Zr<sub>2</sub>RhIrBi<sub>2</sub> in Pm, 193Ir nuclear gamma resonance (NGR) spectrum; r²SCAN; average isomer shift relative to Ir metal 0.32 mm/s
NaCuNiF6 in P-31c; r2SCAN+U shifted to the HSE06 gap; RI at 589 nm (polarization ⊥ c) 1.79; index of refraction for c-polarized light (589 nm) 1.62
C<sub>14</sub>H<sub>22</sub>CoN<sub>4</sub>O<sub>12</sub> in P-1; r2SCAN+rVV10; hole eff. mass (12° from [1−10]) 36 m_0
NiPt3 in R-3m; r²SCAN; N(E<sub>F</sub>) 0.77 per eV per atom
Sr<sub>6</sub>Nb<sub>7</sub>O<sub>21</sub> in R-3; r²SCAN; cell volume per atom 13.3 Å3/atom
Y<sub>4</sub>MnS<sub>7</sub> in Cm; r²SCAN; yttrium 4d occupation number per atom 1.7; manganese 3d occupation number per atom 5.3; normalized first moment of the occupied Mn 3d projected density of states about the VBM -2.49 eV; sulfur 3p occupation number per atom 4.8; normalized first moment of the occupied S 3p projected density of states about the VBM -2.49 eV
Zr<sub>2</sub>Ir<sub>4</sub>GaSi<sub>3</sub> in P-4m2; r²SCAN; average net Bader charge per Zr atom 1.82 e; average net Bader charge per Ir atom -2.04 e; average net Bader charge per Ga atom 0.56 e; average net Bader charge per Si atom 1.32 e
Ag2Ga5 in R-3m; r²SCAN; abs. cross section per particle volume (small sphere in water, 400–700 nm) 4.6 μm²/μm³; abs. cross section per particle volume (small sphere in water, 700–1350 nm) 1.1 μm²/μm³